At the r2SCAN level, CoSc2B6 in Pbam shows a resistivity times mean free path along worst axis of 39.1 ×10⁻¹⁶ Ω m² and a spin polarisation of current of 46 %.
According to r2SCAN, Mg2(AsO4)F in Cc has an elastic constant (C44) of 59.1 GPa, an elastic constant (C55) of 58.9 GPa, an elastic constant (C66) of 43.7 GPa, an elastic constant (C15) of 3.7 GPa, an elastic constant (C25) of 4.7 GPa and an elastic constant (C35) of 15.5 GPa.